r2SCAN meta-GGA run on YSc3Au4 (R-3m) finished: interband part of Im ε(ω) at a photon energy of 3 eV = 7.4, interband part of Im ε(ω) at a photon energy of 5 eV = 6.8
r2SCAN meta-GGA run on HfPd₆Zn₅ (Cmmm, No. 65) finished: interband part of Im ε(ω) at a photon energy of 0.5 eV = 50, interband part of Im ε(ω) at a photon energy of 0.75 eV = 33, interband part of Im ε(ω) at a photon energy of 1 eV = 23, interband part of Im ε(ω) at a photon energy of 1.25 eV = 24, interband part of Im ε(ω) at a photon energy of 1.5 eV = 24, interband part of Im ε(ω) at a photon energy of 2 eV = 19